First-principles data

[r2SCAN meta-GGA] RbBaTa2Nb3O9 [P4mm]: volume per atom = 13.2 Å3/atom
[r2SCAN meta-GGA] cubic Ni2ZnGe3 [Pn-3m]: volume per atom = 14.8 Å3/atom
[r2SCAN meta-GGA] Zr7RhCdIn [P4/mmm]: volume per atom = 21.3 Å3/atom
[r2SCAN meta-GGA] orthorhombic Sc3Zr6Ga2Ge6Te [Pmmn]: volume per atom = 19.7 Å3/atom
[r2SCAN meta-GGA] Ti4N5 [Fmmm]: volume per atom = 10.4 Å3/atom
[optB86b-vdW] monoclinic ThPa2Te9 [P21/c]: volume per atom = 33.7 Å3/atom
[r2SCAN+rVV10] rhombohedral NiNb3F18 [R32]: volume per atom = 12.9 Å3/atom
[r2SCAN meta-GGA] tetragonal CsIr6Zn4As2 [P4/mmm]: volume per atom = 17.6 Å3/atom
[HSE06 hybrid DFT] BaAlGeN3 [P21]: volume per atom = 13.6 Å3/atom
[r2SCAN meta-GGA] monoclinic KCuHfSe3 [P21/m]: volume per atom = 25.3 Å3/atom
[r2SCAN+rVV10] orthorhombic ZnSnP2 [Pna21]: volume per atom = 22.4 Å3/atom
[HSE06 hybrid DFT] tetragonal Zn4GeS6 [I-42d]: volume per atom = 20.9 Å3/atom